Computed values

Ca2MgNBi (P4/mmm) was studied in GGA-PBEsol, where its atomic volume equals 20.8 Å³/atom.